Calculated properties

Formula; Symmetry; Theory; Calculated electronic band gap [eV]
Hf2 Mo3 N5; I4/mmm, no. 139; SCAN; 0.00